Simulation summary

r2SCAN predicts that Ge, doped with 10^19.85 cm⁻³ Ga, grown at 900 °C (remark: an upper limit) has a log₁₀(compensating charge density/cm⁻³) of 12.